Calculated properties

Q: What does PBE give for the (100) surface of YIr2Si2 (I4/mmm) (10.0 Å film)?
A: The density of states within about 0.2 eV of the Fermi energy is 0.530 states/eV per atom.

Q: What does Stillinger-Weber (force field) give for Cd2SeTe (P3m1, #156)?
A: The mean atomic volume is 31 Å^3/atom.

Task: estimate the PBEsol result for rock-salt AlAs (Fm-3m).
Answer: a 5.252 Å, crystallographic density D_x 4.672 g cm⁻³, ⟨d_NN⟩ 2.626 Å and shortest interatomic distance 2.626 Å
Experimentally, AlAs (zincblende, F-43m) has a density of 3.76 g/cm³ (calculated from lattice parameter).

Q: What does PBE give for NbSiC2 (R3m, #160)?
A: The density of states within about 0.2 eV of the Fermi energy is 0.469 states/eV per atom and the average Fermi velocity is 3.317 10⁵ m/s.

Q: What does PET-MAD-S 1.6 (machine-learned potential) give for a L10 AuPd(1 1 0) slab (10.0 Å film)?
A: The specific surface energy is 1.4 J/m2.

Task: estimate the PBE0@PBE result for an AlGa2PAs2(11-20) slab (P3m1, #156) (4.0 Å film).
Answer: calculated minimum direct energy gap 3.288 eV

Q: What does HSE06@PBE give for a 2D sheet of 2H-WSSe (2 layers) (remark: doubtful)?
A: The ionisation energy is 4.5 eV.

Task: estimate the PET-OMAD-S (machine-learned potential) result for Cd3SSeTe (Imm2, #44) (remark: without LO-TO splitting).
Answer: top zone-centre optical mode 247 1/cm

Task: estimate the r²SCAN+D3(BJ)-ATM result for Sb incorporated on the Se sublattice (site 2 of 3) in Ge5S7Se3 (P3m1, #156) (1 in 12).
Answer: density of states within about 0.4 eV of the Fermi energy 0.116 states/eV per atom

Q: What does SCAN give for the (100) surface of Bi2O2S (I4/mmm) (3.8 Å film)?
A: The conduction band minimum below the vacuum level is 3.4 eV.

Task: estimate the r2SCAN result for a neutral Ta vacancy in TaWMo2N4 (P2/m) (32-atom cell, from the pure elements).
Answer: energy of formation 1.5 eV

Task: estimate the PBE result for a wurtzite cadmium telluride(10-10) slab (8.1 Å film).
Answer: conduction band minimum below the vacuum level 4.0 eV
In experiments on CdTe (zinc blende, F-43m), the electron affinity is 4.28 eV (300 K).

Q: What does PBE give for a Cu3Mn2(1 0 0) slab (C2/m, #12) (11.0 Å film)?
A: The total magnetic moment per atom is 1.4 μB/atom.

Q: What does SevenNet-0 (machine-learned potential) give for a neutral O-site vacancy (next to 2 Zr) in ZrHfBa2O6 (P4/mmm, #123) (30-atom cell, from the pure elements)?
A: The energy of formation is 6.6 eV.

Q: What does BLYP give for SnSi3CGe3 (Cm, #8)?
A: The calculated minimum direct energy gap is 0.356 eV.

Q: What does PBE give for NaAgSc2Te4 (P4/mmm)?
A: The density of states within about 0.4 eV of the Fermi energy is 0.309 states/eV per atom.

Task: estimate the LDA result for Fe incorporated on the Al sublattice in GaAlP2 (P-4m2, #115) (10% Fe).
Answer: a 3.818 Å, lattice constant c 5.400 Å, average distance from the dopant site to its 4 nearest neighbors 2.235 Å and change in cell volume per atom -0.788 %

Task: estimate the HSE06@PBE result for a 2D sheet of bismuth(III) telluride (R-3m, #166) (3 layers).
Answer: conduction band minimum below the vacuum level 4.3 eV
In experiments on Bi2Te3 (R-3m), the electron affinity is 5.2 eV.

Task: estimate the PBEsol result for a (110) film of TiAu (about 7 Å thick, with Cu for the outermost Au).
Answer: ⟨d_NN⟩ 2.602 Å, thickness excluding van der Waals radii 5.499 Å and substituent–host NN distance in the slab 2.536 Å

Q: What does PBEsol give for a neutral Zn vacancy (site 2 of 2) in CdZn2O3 (P63mc) (36-atom cell)?
A: The mean outward relaxation of the nearest neighbours around the defect is 0.339 Å and the largest host-atom relaxation distance is 0.387 Å.

Q: What does PBEsol give for a neutral Zn-site vacancy in zinc(II) oxide (F-43m, #216) (32-atom cell, Zn-rich)?
A: The energy of formation is 5.4 eV.

Q: What does PW91 give for neutral Sb on the Ga site (site 4 of 4) in Al3Ga4Sb7 (Cm, #8) (42-atom cell, from the pure elements) (remark: doubtful: it includes the strain energy of another functional's geometry)?
A: The energy of formation is 1.8 eV.

Q: What does PBE+D3(BJ) give for Pt3VSe8 (P-3m1, #164)?
A: The mean atomic volume is 20 Å^3/atom.

Task: estimate the LDA result for CuMg3Cl8 (P2/m, #10) (remark: doubtful: it includes the strain energy of another functional's geometry).
Answer: ΔE_f -1.7 eV atom⁻¹